A neutral H interstitial in Ba2CuO4 (I4/mmm) (35-atom cell) was studied in r2SCAN meta-GGA (remark: doubtful: the average over energy may be far from the value at the Fermi level itself, and can even change the other way), where its electronic DOS in a window of about ±0.4 eV centered on the Fermi energy equals 0.353 states/eV per atom.